[r2SCAN meta-GGA] K2MnSe2O6 [R-3m]: maximum local spin moment = 4.570 μB
[PBE+U] BaCo2Si2O8 [P1]: maximum local spin moment = 3.070 μB